Simulation summary

CF3COOH adsorbed on TiN(111), with a full layer of O in the places of the next N, and H on one O in three, coverage 1.08 per nm², intact
functional: r2SCAN+rVV10
remark: an idealized termination
surface deformation energy: 0.10 eV
adsorbate deformation energy: 0.26 eV
interaction energy between the deformed adsorbate and the deformed surface: -1.44 eV
non-local dispersion part of the adsorption energy: -0.33 eV

2,2,6,6-tetramethyl-3,5-heptanedione (enol) adsorbed on bare Mo(110), coverage 0.65 per nm², intact
functional: r2SCAN+rVV10
surface deformation energy: 0.39 eV
adsorbate deformation energy: 4.15 eV
interaction energy between the deformed adsorbate and the deformed surface: -7.71 eV
non-local dispersion part of the adsorption energy: -1.16 eV

RuO4 adsorbed on bare monoclinic ZrO2(-111), coverage 0.75 per nm², intact
functional: r2SCAN+rVV10
surface deformation energy: 0.20 eV
adsorbate deformation energy: 0.47 eV
interaction energy between the deformed adsorbate and the deformed surface: -2.00 eV
non-local dispersion part of the adsorption energy: -0.40 eV
adsorption ΔZPE: 0.02 eV
maximum adsorbate vibrational wavenumber (harmonic approximation): 956 cm^-1

EtOH adsorbed on amorphous Si3N4 with 4.3 NH2 and 4.3 NH per nm², coverage 0.86 per nm², intact
functional: r2SCAN+rVV10
remark: one small patch, and a learned potential made the glass; the surface is metastable, as it has a lower form
surface deformation energy: 0.07 eV
adsorbate deformation energy: 0.03 eV
interaction energy between the deformed adsorbate and the deformed surface: -0.94 eV
non-local dispersion part of the adsorption energy: -0.25 eV

atomic H adsorbed on hydroxylated anatase TiO2(001), with 4.7 terminal OH per nm², coverage 0.78 per nm²
functional: r2SCAN+rVV10
remark: a self-trapped state could be lower; the gap nearly closes, so it's sensitive to the cell and method; the real surface's reconstruction is left out
surface deformation energy: 1.53 eV
interaction energy between the deformed adsorbate and the deformed surface: -3.97 eV
non-local dispersion part of the adsorption energy: -0.04 eV
adsorption ΔZPE: 0.32 eV
maximum adsorbate vibrational wavenumber (harmonic approximation): 3286 cm^-1

WCl₆ adsorbed on Ir(111)-(2×2)-O with 0.25 ML O in fcc hollows, coverage 0.98 per nm², intact
functional: r2SCAN+rVV10
remark: partly dissociated, with a bond stretched by over 18%; at best metastable, as a reacted form is lower in r2SCAN+rVV10
surface deformation energy: 0.21 eV
adsorbate deformation energy: 2.04 eV
interaction energy between the deformed adsorbate and the deformed surface: -3.89 eV
non-local dispersion part of the adsorption energy: -0.84 eV

VCp2 adsorbed on bare Cu(111), coverage 1.14 per nm², intact
functional: r2SCAN+rVV10
surface deformation energy: 0.02 eV
adsorbate deformation energy: 0.01 eV
interaction energy between the deformed adsorbate and the deformed surface: -0.83 eV
non-local dispersion part of the adsorption energy: -0.53 eV

SiMe3F adsorbed on Si(100)-(2×1), with one Cl on each dimer atom, coverage 0.85 per nm², intact
functional: r2SCAN+rVV10
surface deformation energy: 0.00 eV
adsorbate deformation energy: 0.00 eV
interaction energy between the deformed adsorbate and the deformed surface: -0.28 eV
non-local dispersion part of the adsorption energy: -0.20 eV

aniline adsorbed on α-quartz SiO2(0001) with 9.7 geminal silanols per nm², coverage 0.70 per nm², intact
functional: r2SCAN+rVV10
surface deformation energy: 0.32 eV
adsorbate deformation energy: 0.05 eV
interaction energy between the deformed adsorbate and the deformed surface: -1.04 eV
non-local dispersion part of the adsorption energy: -0.27 eV

aniline adsorbed on hydroxylated wurtzite ZnO(0001), with 5.6 bridging OH per nm², coverage 0.92 per nm², intact
functional: r2SCAN+rVV10
remark: the slab has an unscreened polarization field; a bond of the surface opens
surface deformation energy: 0.71 eV
adsorbate deformation energy: 0.05 eV
interaction energy between the deformed adsorbate and the deformed surface: -2.45 eV
non-local dispersion part of the adsorption energy: -0.59 eV

SiHCl₃ adsorbed on the bare (111) facet of Rh, coverage 1.01 per nm², intact
functional: r2SCAN+rVV10
remark: at best metastable, as a reacted form is lower in r2SCAN+rVV10
surface deformation energy: 0.04 eV
adsorbate deformation energy: 0.00 eV
interaction energy between the deformed adsorbate and the deformed surface: -0.80 eV
non-local dispersion part of the adsorption energy: -0.53 eV
adsorption ΔZPE: 0.00 eV
maximum adsorbate vibrational wavenumber (harmonic approximation): 2297 cm^-1

XeF2 adsorbed on amorphous HfO2 with 6.7 OH per nm², coverage 0.84 per nm², intact
functional: r2SCAN+rVV10
remark: one small patch, and a learned potential made the glass; at best metastable, as a reacted form is lower in r2SCAN+rVV10
surface deformation energy: 0.16 eV
adsorbate deformation energy: 0.02 eV
interaction energy between the deformed adsorbate and the deformed surface: -0.92 eV
non-local dispersion part of the adsorption energy: -0.31 eV
adsorption ΔZPE: 0.02 eV
maximum adsorbate vibrational wavenumber (harmonic approximation): 516 cm^-1